* tetragonal BaSrW$_2$O$_8$ (I-4, no. 82): WC calculated smallest direct gap 4.476 eV
* GeSb2S4, sheet, -0.5% biaxial strain in its plane: PBE0@PBE calculated smallest direct gap 1.345 eV
* hexagonal GeTe (P6$_3$/mmc, no. 194), at the lattice parameters of SnTe: HSE06@PBE calculated smallest direct gap 1.093 eV
* ScCdInC2 (P-4m2), on the lattice of ScZnInC2: TPSS (remark: doubtful: the gap is so narrow that the bands may be crossed or inverted) calculated smallest direct gap 0.164 eV
* PbAl2ZrO6 (I-42m), at 10 GPa: r2SCAN meta-GGA calculated smallest direct gap 2.969 eV
* cubic RbAlO$_2$ (Fd-3m, no. 227): HSE06 hybrid DFT calculated smallest direct gap 5.077 eV
* AlCl₃ (C2/m), at 2 gigapascals: GW (G0W0@PBE) calculated smallest direct gap 7.689 eV
* trigonal ordered In$_{0.5}$Ga$_{0.5}$Se (P-3m1, no. 164): PBE+D3(BJ) calculated smallest direct gap 0.409 eV
* rhombohedral SiC$_4$ (R3m, no. 160), +1% isotropic strain within the (0001) plane: DFT (PBE) calculated smallest direct gap 2.754 eV
* YLuAl2O6 (I-42m): PBE0@PBE calculated smallest direct gap 6.391 eV
* Sc7AlN8 (Cmmm): r2SCAN+rVV10 calculated smallest direct gap 0.345 eV
* CoIrCl$_6$, nanosheet, +1.5% in-plane biaxial strain: DFT (PBE) calculated smallest direct gap 0.944 eV
* monoclinic Rb$_2$Mg$_8$YLuSb$_8$ (C2/m, no. 12), +2% isotropic strain within the (001) plane: r2SCAN0 calculated smallest direct gap 1.800 eV
* zinc-blende CdS (F-43m), +4.5% shear strain between [001] and [110]: PBE+D3 calculated smallest direct gap 1.166 eV [experiment: unstrained CdS (sphalerite, F-43m): band gap 2.42 eV (298 K)]
* tetragonal LaYAl$_2$O$_6$ (I-42m, no. 121), ε_[100] = +1.6%, uniaxial: DFT (PBEsol) calculated smallest direct gap 3.652 eV
* Bi₂SSeTe, two-dimensional structure: HSE03 calculated smallest direct gap 1.769 eV
* orthorhombic BaSrZr$_2$O$_6$ (Amm2, no. 38): HSE06@PBE calculated smallest direct gap 5.411 eV
* trigonal SiC (P3m1, no. 156): DFT (PBE) calculated smallest direct gap 2.853 eV [experiment: SiC (cubic, F-43m): smallest direct gap 6.0 eV (300 K)]
* BaPbHf2O6 (P4/mmm), -2.4% biaxial strain in the (001) plane, other dimensions held: DFT (PBEsol) calculated smallest direct gap 3.662 eV
* orthorhombic ordered Sn$_{0.5}$Ge$_{0.5}$Se (Pmn2$_1$, no. 31): r2SCAN+rVV10 calculated smallest direct gap 1.117 eV
* monoclinic Ta$_3$VO$_{10}$ (Pm, no. 6), ε_[100] = -2%, uniaxial: DFT (PBE) calculated smallest direct gap 1.541 eV
* tetragonal HfTiSnSiO$_8$ (I-4m2, no. 119), at 12 gigapascals: HSE06 hybrid DFT calculated smallest direct gap 4.775 eV
* monoclinic Rb$_2$K$_2$Se$_3$S$_3$ (Cm, no. 8): HSE06+D3(BJ) calculated smallest direct gap 1.900 eV
* rutile TiO$_2$ (P4$_2$/mnm, no. 136): DFT-LDA calculated smallest direct gap 1.767 eV [experiment: smallest direct gap 3.2 eV (rutile)]